{"formula": "C13H11ClO3S", "sg": "P-1", "xc": "HSE06", "computed E_g (direct) [eV]": 4.52, "bandgap calculated with spin–orbit coupling (SOC) [eV]": 4.48}
{"formula": "In2O6W", "sg": "P212121, no. 19", "xc": "HSE06", "computed E_g (direct) [eV]": 4.21, "bandgap calculated with spin–orbit coupling (SOC) [eV]": 4.18, "computed lowest direct bandgap including spin-orbit interaction [eV]": 4.18}